DFT-PBEsol predicts that YFe2SiP (I4mm) has an average volume per atom of 13.9 Å^3/atom.